monoclinic MnPd8Cu2 (C2/m); r2SCAN meta-GGA; average QTAIM atomic volume of Mn: 10.7 Å3; average QTAIM atomic volume of Pd: 15.6 Å3; average QTAIM atomic volume of Cu: 11.3 Å3